- monoclinic PrNbO₄ (C2/c), U: 5, valence: 3: r2SCAN+U, with Pr³⁺ and U = 5 eV E_g (r2SCAN+U, 4f electrons included) 4.24 eV